We ran r2SCAN+rVV10 on monoclinic C10H4Br4N2 [#9] and found that its carbon 2p occupation number per atom is 2.6, its mean energy of the filled carbon 2p states measured from the valence band edge is -4.94 eV, its hydrogen 1s occupation number per atom is 0.7, its mean energy of the filled hydrogen 1s states measured from the valence band edge is -5.76 eV, its nitrogen 2p occupation number per atom is 3.6 and its mean energy of the filled nitrogen 2p states measured from the valence band edge is -3.88 eV.
When CeGdZn2As2O2 [P4mm] is calculated with r²SCAN, the cerium 5d occupation number per atom is 1.3, the mean energy of the filled cerium 5d states measured from the valence band edge is -5.07 eV, the cerium 4f occupation number per atom is 1.2, the mean energy of the filled cerium 4f states measured from the valence band edge is -0.57 eV, the gadolinium 5d occupation number per atom is 1.3 and the mean energy of the filled gadolinium 5d states measured from the valence band edge is -5.09 eV.
We ran r2SCAN+rVV10 on monoclinic C18H15FO [#7] and found that its fluorine 2p occupation number per atom is 5.3 and its mean energy of the filled fluorine 2p states measured from the valence band edge is -4.80 eV.
We ran r2SCAN+rVV10 on triclinic C12H17NO4 [#2] and found that its carbon 2p occupation number per atom is 2.9, its mean energy of the filled carbon 2p states measured from the valence band edge is -4.54 eV, its hydrogen 1s occupation number per atom is 0.7, its mean energy of the filled hydrogen 1s states measured from the valence band edge is -4.90 eV, its oxygen 2p occupation number per atom is 4.5 and its mean energy of the filled oxygen 2p states measured from the valence band edge is -3.64 eV.
We ran r²SCAN on cubic CoAsTe [#198] and found that its cobalt 3d occupation number per atom is 7.9, its mean energy of the filled cobalt 3d states measured from the valence band edge is -1.48 eV, its arsenic 4s occupation number per atom is 1.8, its mean energy of the filled arsenic 4s states measured from the valence band edge is -10.64 eV, its arsenic 4p occupation number per atom is 3.5 and its mean energy of the filled arsenic 4p states measured from the valence band edge is -3.14 eV.
When orthorhombic Co6Ge2Si [#38] is calculated with r²SCAN, the cobalt 3d occupation number per atom is 7.9, the centroid of the occupied Co 3d PDOS (EF = 0) is -2.33 eV, the germanium 4s occupation number per atom is 1.4, the centroid of the occupied Ge 4s PDOS (EF = 0) is -10.00 eV, the germanium 4p occupation number per atom is 3.1 and the centroid of the occupied Ge 4p PDOS (EF = 0) is -4.79 eV.
When TlYFeCl6 [C2] is calculated with r2SCAN+U+rVV10, the thallium 6s occupation number per atom is 2.0, the mean energy of the filled thallium 6s states measured from the valence band edge is -3.13 eV, the thallium 6p occupation number per atom is 0.7, the yttrium 4d occupation number per atom is 1.6, the iron 3d occupation number per atom is 6.2 and the mean energy of the filled iron 3d states measured from the valence band edge is -3.50 eV.
When orthorhombic Er(SeO3)Cl [#62] is calculated with r²SCAN, the erbium 5d occupation number per atom is 1.2, the mean energy of the filled erbium 5d states measured from the valence band edge is -2.71 eV, the selenium 4p occupation number per atom is 2.1, the mean energy of the filled selenium 4p states measured from the valence band edge is -4.57 eV, the chlorine 3p occupation number per atom is 5.5 and the mean energy of the filled chlorine 3p states measured from the valence band edge is -1.15 eV.
We ran r2SCAN+rVV10 on tetragonal CaBi2Sb [#123] and found that its antimony 5p occupation number per atom is 3.6 and its centroid of the occupied Sb 5p PDOS (EF = 0) is -2.65 eV.
We ran r²SCAN on orthorhombic La2Pd8Sb [#38] and found that its antimony 5s occupation number per atom is 1.5, its centroid of the occupied Sb 5s PDOS (EF = 0) is -10.44 eV, its antimony 5p occupation number per atom is 3.4 and its centroid of the occupied Sb 5p PDOS (EF = 0) is -3.91 eV.
When tetragonal Ba2AgPuO6 [#87] is calculated with r2SCAN+U, the silver 4d occupation number per atom is 9.7, the mean energy of the filled silver 4d states measured from the valence band edge is -2.14 eV, the barium 5p occupation number per atom is 5.9, the mean energy of the filled barium 5p states measured from the valence band edge is -11.66 eV, the plutonium 6d occupation number per atom is 1.7 and the mean energy of the filled plutonium 6d states measured from the valence band edge is -4.05 eV.
We ran r²SCAN on tetragonal Y3Rh2B2N3 [#139] and found that its nitrogen 2p occupation number per atom is 4.1 and its centroid of the occupied N 2p PDOS (EF = 0) is -3.94 eV.
We ran r2SCAN+rVV10 on orthorhombic Li3BaSr2BiSb2 [#38] and found that its antimony 5s occupation number per atom is 1.7, its mean energy of the filled antimony 5s states measured from the valence band edge is -8.16 eV, its antimony 5p occupation number per atom is 4.9 and its mean energy of the filled antimony 5p states measured from the valence band edge is -1.29 eV.
We ran r2SCAN+rVV10 on monoclinic Rb2SeS3 [#15] and found that its rubidium 4p occupation number per atom is 6.0, its mean energy of the filled rubidium 4p states measured from the valence band edge is -10.83 eV, its selenium 4p occupation number per atom is 4.0, its mean energy of the filled selenium 4p states measured from the valence band edge is -3.51 eV, its sulfur 3p occupation number per atom is 4.6 and its mean energy of the filled sulfur 3p states measured from the valence band edge is -2.67 eV.
We ran r²SCAN on ZrGa2-type TiAl2 and found that its titanium 3d occupation number per atom is 3.1, its centroid of the occupied Ti 3d PDOS (EF = 0) is -1.66 eV, its aluminum 3p occupation number per atom is 2.3 and its centroid of the occupied Al 3p PDOS (EF = 0) is -3.63 eV.
We ran r²SCAN on monoclinic K3La(PO4)2 [#11] and found that its phosphorus 3p occupation number per atom is 1.1, its mean energy of the filled phosphorus 3p states measured from the valence band edge is -4.68 eV, its oxygen 2p occupation number per atom is 5.0 and its mean energy of the filled oxygen 2p states measured from the valence band edge is -2.36 eV.
We ran r²SCAN on hexagonal Sc3Pd2In3 [#189] and found that its scandium 3d occupation number per atom is 1.8, its centroid of the occupied Sc 3d PDOS (EF = 0) is -2.06 eV, its palladium 4d occupation number per atom is 9.3, its centroid of the occupied Pd 4d PDOS (EF = 0) is -3.70 eV, its indium 5s occupation number per atom is 1.2 and its centroid of the occupied In 5s PDOS (EF = 0) is -5.82 eV.
When Rb2(AsF6)Br [C2/m] is calculated with r²SCAN, the bromine 4p occupation number per atom is 5.8, the mean energy of the filled bromine 4p states measured from the valence band edge is -0.18 eV, the fluorine 2p occupation number per atom is 5.6 and the mean energy of the filled fluorine 2p states measured from the valence band edge is -5.00 eV.
When orthorhombic Ca6Mg5Ag [#65] is calculated with r²SCAN, the silver 4d occupation number per atom is 9.9 and the centroid of the occupied Ag 4d PDOS (EF = 0) is -4.68 eV.
When orthorhombic Zr3RhPt2Zn2Al [#38] is calculated with r²SCAN, the zirconium 4d occupation number per atom is 3.1, the centroid of the occupied Zr 4d PDOS (EF = 0) is -2.57 eV, the rhodium 4d occupation number per atom is 8.6, the centroid of the occupied Rh 4d PDOS (EF = 0) is -2.71 eV, the platinum 5d occupation number per atom is 8.9 and the centroid of the occupied Pt 5d PDOS (EF = 0) is -4.16 eV.
When Ba8PdO2 [C2/m] is calculated with r2SCAN+rVV10, the barium 5p occupation number per atom is 5.9, the centroid of the occupied Ba 5p PDOS (EF = 0) is -14.33 eV, the palladium 4d occupation number per atom is 9.7, the centroid of the occupied Pd 4d PDOS (EF = 0) is -2.95 eV, the oxygen 2p occupation number per atom is 5.3 and the centroid of the occupied O 2p PDOS (EF = 0) is -3.93 eV.
We ran r²SCAN on tetragonal CeIr2Ge2 [#129] and found that its germanium 4s occupation number per atom is 1.3, its centroid of the occupied Ge 4s PDOS (EF = 0) is -9.46 eV, its germanium 4p occupation number per atom is 2.7 and its centroid of the occupied Ge 4p PDOS (EF = 0) is -3.96 eV.
When Sr3Nb2O7 [I4/mmm] is calculated with r²SCAN, the niobium 4d occupation number per atom is 3.0, the centroid of the occupied Nb 4d PDOS (EF = 0) is -5.51 eV, the oxygen 2p occupation number per atom is 5.1 and the centroid of the occupied O 2p PDOS (EF = 0) is -5.84 eV.
When tetragonal Zr4NbC5 [#139] is calculated with r²SCAN, the zirconium 4d occupation number per atom is 2.8, the niobium 4d occupation number per atom is 3.8, the carbon 2p occupation number per atom is 3.3 and the centroid of the occupied C 2p PDOS (EF = 0) is -3.14 eV.